Calculated properties

formula & system & functional & remark & ⁷¹Ga quadrupolar coupling constant C_Q [MHz] \\
\hline
InGaZnO$_4$ in a low-density amorphous state at 5.53 g/cm³ & Ga atom (bonded to 4 O; 3.92 Å from the defect) at an O vacancy holding one H (charge -1; as H on metal; the missing O was bonded to 1 In, 1 Ga and 2 Zn; nearest metals Ga at 1.9 Å, Zn at 2.0 Å, In at 2.2 Å, Zn at 2.7 Å and Ga at 3.5 Å) & HSE06 on r²SCAN geometries & such values missed their lab check; a learned potential made the glass; it may ionize in a larger cell; metals trap two of the electrons, and in HSE06 such forms are almost never as stable as charge +1 & 11.3 \\